With r²SCAN, we obtain for strontium at the hafnium position adjacent to strontium at the hafnium position in HfZrO4 (space group Pc, no. 7) (chemically ordered alloy, most stable configuration at every charge state) (remark: not checked against measurements) a lowest principal value of the elastic dipole tensor for q = -2, EF = E_VBM (positive = expansive) of 29.5 eV, a median eigenvalue of Pij for q = -2 and EF = Ev (positive = lattice expansion) of 39.3 eV and a P1 in the -2 charge state for EF = Ev (elastic dipole principal values ordered P1 ≥ P2 ≥ P3, positive for dilatation of the crystal) of 42.6 eV.
Calculations on interstitial gallium adjacent to magnesium at the gallium position in monoclinic Ga2O3 (ground-state configuration in each charge state) with r²SCAN (remark: not checked against measurements) yield a P_min (q = 0), lowest principal value of the elastic dipole tensor Pij (P > 0 for expansion) of 13.8 eV, a second-largest principal component of the elastic dipole tensor for charge state 0 (positive if the defect expands the lattice) of 25.2 eV and an elastic dipole tensor, max. principal value (q = 0, > 0 for expansion) of 42.5 eV.
Calculations on interstitial carbon adjacent to beryllium on a lattice site in cubic diamond (C) (ground-state configuration in each charge state) with HSEsol (remark: the spin is unsure) yield a lowest principal value of the elastic dipole tensor for q = -2, EF = E_VBM (positive = expansive) of 8.0 eV, a median eigenvalue of Pij for q = -2 and EF = Ev (positive = lattice expansion) of 43.5 eV and a P1 in the -2 charge state for EF = Ev (elastic dipole principal values ordered P1 ≥ P2 ≥ P3, positive for dilatation of the crystal) of 68.1 eV.
With HSE06, we obtain for gallium on the arsenic site adjacent to boron at the gallium position in GaAs (ground-state configuration in each charge state) a lowest principal value of the elastic dipole tensor for q = -1, EF = E_VBM (positive = expansive) of -11.9 eV, a median eigenvalue of Pij for q = -1 and EF = Ev (positive = lattice expansion) of -6.7 eV and a P1 in the -1 charge state for EF = Ev (elastic dipole principal values ordered P1 ≥ P2 ≥ P3, positive for dilatation of the crystal) of -5.5 eV.
With DD-r²SCAN, we obtain for C on B's site next to C on B's site in BN (space group F-43m) (in its lowest form at each charge) (remark: not checked against measurements) a P_min (q = 0), lowest principal value of the elastic dipole tensor Pij (P > 0 for expansion) of -6.0 eV, a second-largest principal component of the elastic dipole tensor for charge state 0 (positive if the defect expands the lattice) of 12.1 eV and an elastic dipole tensor, max. principal value (q = 0, > 0 for expansion) of 12.8 eV.
Calculations on Hf on Si's site next to Mg on Si's site in β-Si3N4 (space group P63/m) (in its lowest form at each charge) with HSE06 (remark: not checked against measurements) yield a P_min (q = 0), lowest principal value of the elastic dipole tensor Pij (P > 0 for expansion) of 17.2 eV, a second-largest principal component of the elastic dipole tensor for charge state 0 (positive if the defect expands the lattice) of 24.9 eV and an elastic dipole tensor, max. principal value (q = 0, > 0 for expansion) of 43.8 eV.
Calculations on zirconium at the yttrium position adjacent to fluorine at the oxygen position in C-type Y2O3 (ground-state configuration in each charge state) with r²SCAN (remark: the supercell may bias an open shell's anisotropy; not checked against measurements) yield a lowest principal value of the elastic dipole tensor for q = +1, EF = E_VBM (positive = expansive) of -5.0 eV, a median eigenvalue of Pij for q = +1 and EF = Ev (positive = lattice expansion) of -1.7 eV and a P1 in the +1 charge state for EF = Ev (elastic dipole principal values ordered P1 ≥ P2 ≥ P3, positive for dilatation of the crystal) of 0.0 eV.
With RPBE, we obtain for a vacancy adjacent to zinc on a lattice site in alpha-Ta (at the energy minimum of the migration path) (remark: a rival form or path lies close; the same calculation in PBEsol missed its lab check) a lowest eigenvalue of the elastic dipole tensor (positive for lattice expansion) of -13.9 eV, a P2, elastic dipole tensor eigenvalue with P1 ≤ P2 ≤ P3 (positive for expansion) of -13.9 eV and a P1 (elastic dipole principal values ordered P1 ≥ P2 ≥ P3, positive for dilatation of the crystal) of -13.0 eV.